DFT results

r²SCAN+rVV10 predicts that the reaction Sb (adatom) + As (top layer) → Sb (top layer) + As (adatom) (an adatom's exchange into the top layer) on clean AlAs(110) (1.36 nm² cell) (remark: not checked against measurements) has an energy of the products relative to the reactants of 0.59 eV.